Calculated properties

(0001)-oriented hexagonal Y10Sn3Sb3 surface (P-62m, #189), outermost layer half a layer of Y, subsurface Y3Sn3 by DFT (r2SCAN) => workfunction 2.69 eV
(001)-oriented monoclinic CaLaBiFeO6 surface (Pc, #7), outermost layer O, subsurface CaLa by DFT (r2SCAN) => workfunction 2.67 eV
(100)-oriented cubic CaPtSi surface (P213, #198), outermost layer Si, subsurface Ca by DFT (r2SCAN) => workfunction 3.82 eV
(10-10)-oriented trigonal Ba6Pd2Ag surface (P-31m, #162), outermost layer Ba2Ag, subsurface Ba2Pd by DFT (r2SCAN) => workfunction 2.41 eV
(001)-oriented monoclinic BaP2 surface (P21/c, #14), outermost layer P, subsurface Ba and P by r2SCAN+rVV10 => workfunction 3.53 eV
(211)-oriented skutterudite PrRu4Sb12 surface, outermost layer Sb, subsurface PrRu (out of PrRu2) and Sb by DFT (r2SCAN) => workfunction 4.30 eV
(001)-oriented tetragonal Ti2Pt2GaSb surface (I-42d, #122), outermost layer Ti2GaSb, subsurface 2 Pt by DFT (r2SCAN) => workfunction 3.84 eV
(001)-oriented orthorhombic La2PtCu surface (Pmc21, #26), outermost layer half a layer of La, subsurface La and Pt by DFT (r2SCAN) => workfunction 2.61 eV